K2SeBr6 (potassium hexabromoselenate) [No. 225], -2% uniaxial strain along [110]
functional: DFT (LDA)
remark: doubtful
hole mass (harmonic mean over directions): 0.784 m_e

ordered Mg0.2Cd0.4Zn0.4S [No. 160]
functional: WC
hole mass (harmonic mean over directions): 0.452 m_e

1T-SnSSe
functional: optB88-vdW
hole mass (harmonic mean over directions): 0.611 m_e
shear modulus (Hill average): 19.13 GPa
Young's modulus (Hill average): 48.34 GPa
elastic constant C11: 102.6 GPa
elastic constant C12: 29.07 GPa

Ga5AlAs6 (gallium aluminum arsenide) [No. 156], -0.8% uniaxial strain along [1-100]
functional: PBE+D3(BJ)
remark: doubtful: the gap is so narrow that the bands may be inverted
hole mass (harmonic mean over directions): 0.050 m_e

h-boron nitride [No. 194], +1.5% uniaxial strain along [1-100], other dimensions held
functional: DFT (LDA)
remark: doubtful
hole mass (harmonic mean over directions): 1.015 m_e

beta-silicon nitride, +2.25% biaxial strain in the (11-20) plane
functional: GFN1-xTB (tight binding)
hole mass (harmonic mean over directions): 1.697 m_e
energy relative to the unstrained cell: 12.03 meV/atom
mean in-plane stress, positive in tension: 7.413 GPa

AgAsF4 [Cmmm]
functional: DFT-PBEsol
remark: doubtful
hole mass (harmonic mean over directions): 0.999 m_e

ordered Y2Mg0.5Zn0.5Se4 [No. 216]
functional: GLLB-SC
hole mass (harmonic mean over directions): 0.512 m_e

ZrNBr (zirconium nitride bromide), sheet, -1% biaxial strain in its plane
functional: DFT-PBEsol
hole mass (harmonic mean over directions): 1.794 m_e
energy relative to the unstrained cell: 3.049 meV/atom
mean in-plane stress, positive in tension: -2.394 N/m

AlBN2 [P3m1], at 10 GPa
functional: DFT-PBE
hole mass (harmonic mean over directions): 0.953 m_e

ordered WS0.5Se1.5 [No. 156], -1.2% biaxial strain in the (0001) plane
functional: GFN1-xTB (tight binding)
remark: doubtful: it relaxed to a cell whose proportions differ from the given one's by over 8%
hole mass (harmonic mean over directions): 0.861 m_e
energy relative to the unstrained cell: 3.595 meV/atom
mean in-plane stress, positive in tension: -2.675 GPa

HfSi2O6 [No. 21]
functional: GLLB-SC
remark: doubtful
hole mass (harmonic mean over directions): 3.172 m_e

NaLaTi2O6 [P4/mmm]
functional: DFT-PBEsol
remark: doubtful
hole mass (harmonic mean over directions): 1.220 m_e

LiAlS2 (lithium aluminum disulfide) [No. 160], on the lattice of LiGaS2
functional: DFT-PBE
remark: doubtful
hole mass (harmonic mean over directions): 0.928 m_e

Ba2SrTi3O9 [Cmmm], +0.8% uniaxial strain along [100]
functional: DFT (r2SCAN)
remark: doubtful
hole mass (harmonic mean over directions): 1.262 m_e

SbScSe2Te [R3m]
functional: PBE+D3(BJ)
hole mass (harmonic mean over directions): 0.528 m_e

YTaO4 (yttrium tantalate) [No. 60]
functional: DFT-PBE
hole mass (harmonic mean over directions): 3.163 m_e

Sc3InGaN5 [Cm]
functional: DFT-PBE
hole mass (harmonic mean over directions): 0.498 m_e

Pb2ZrSnO6 [Amm2], -1% biaxial strain in the (100) plane
functional: DFT (r2SCAN)
hole mass (harmonic mean over directions): 0.681 m_e
energy relative to the unstrained cell: 2.829 meV/atom
mean in-plane stress, positive in tension: -2.910 GPa

rutile TiO2 [P42/mnm], at 6 GPa
functional: PW91
hole mass (harmonic mean over directions): 2.760 m_e
experiment: TiO2 (anatase, I41/amd) at ambient pressure: hole mass = 0.8 m_e (298 K)

ordered Hf0.2Zr0.8O2 [No. 87], +1.5% biaxial strain in the (001) plane
functional: DFT-PBEsol
hole mass (harmonic mean over directions): 0.694 m_e
energy relative to the unstrained cell: 8.724 meV/atom
mean in-plane stress, positive in tension: 8.880 GPa

Sc2Se2Te, sheet, +1.2% biaxial strain in its plane
functional: PBE+SOC
hole mass (harmonic mean over directions): 0.167 m_e
energy relative to the unstrained cell: 2.339 meV/atom
mean in-plane stress, positive in tension: 1.107 N/m

ordered Sr0.5Ca0.5ZrO3 [No. 25]
functional: DFT-PBEsol
remark: doubtful
hole mass (harmonic mean over directions): 1.797 m_e

KBiZr2O6 (potassium bismuth zirconium oxide) [No. 12]
functional: DFT-PBE
hole mass (harmonic mean over directions): 0.718 m_e
shear modulus (Hill average): 33.27 GPa
Young's modulus (Hill average): 87.11 GPa